## ordered Cd0.6Hg0.4Se0.2Te0.8 (R3m), Cl at the Te position (next to 1 Cd and 3 Hg), 1 in every 16 substituted
r²SCAN+D4 results
remark: doubtful: it includes the strain energy of another functional's geometry
substitution energy: -0.17 eV

## Ni3AgAl4 (P4/mmm), neutral Al on the Ag site, 32-atom supercell, referenced to the pure elements
r²SCAN+rVV10 results
formation energy: 0.52 eV

## PdNi3B2 (Fmm2), neutral Pd vacancy, 36-atom supercell, referenced to the pure elements
r2SCAN results
formation energy: 0.96 eV

## MgRuAs (Pnma)
rev-vdW-DF2 results
density of states within about 0.4 eV of the Fermi level: 0.446 states/eV per atom

## CuAgB2S4 (I-4)
MACE-MPA-0 (machine-learned potential) results
volume: 15.3 Å³/atom

## BaIrPtO6 (P312)
PBEsol results
density of states within about 0.2 eV of the Fermi level: 0.705 states/eV per atom
spin polarisation near the Fermi level: 9.10 %
largest spin moment on one atom: 0.565 μB

## YB6 (Pm-3m), Mg substituting for Y, 1 in 8
r²SCAN+rVV10 results
density of states within about 0.4 eV of the Fermi level: 0.116 states/eV per atom

## ordered Mg0.5Cd0.25Zn0.25S (Cm), (010) surface plane, slab thickness = 9.9 Å
PBEsol results
electron affinity: 3.67 eV

## Pt5PdGe2Si (Amm2), (010) surface plane, slab thickness = 22.8 Å
r²SCAN-L results
density of states within about 0.2 eV of the Fermi level: 0.257 states/eV per atom

## MgAu8Ga2 (P-1), neutral Ga interstitial, 33-atom cell
r2SCAN results
largest shift of a host atom: 1.079 Å

## RuBiPb (Fdd2)
optB88-vdW results
remark: doubtful: it includes the strain energy of another functional's geometry
formation energy: 0.25 eV/atom

## RbCuO (I4/mmm), Sr at the Rb position, 1 in every 12 substituted
r²SCAN+D4 results
computed widest gap near the Fermi level: 1.457 eV
computed gap between filled and empty levels: 0.000 eV

## NiCu5Al6 (Cmmm)
HSE06 results
remark: doubtful: it includes the strain energy of another functional's geometry
formation energy: -0.27 eV/atom

## ordered LiBa0.5Ca0.5P (P-3m1), (11-20) surface plane, slab thickness = 6.6 Å
r²SCAN+SOC results
remark: doubtful: it includes the strain energy of another functional's geometry
surface energy: 0.81 J/m2

## Ti3Ta2NbRu6 (P4mm)
r2SCAN results
lattice constant a: 4.388 Å
lattice constant c: 9.384 Å

## V2Ru (P-3m1), (10-10) surface plane, slab thickness = 10.7 Å
PBEsol results
computed band gap: 0.00 eV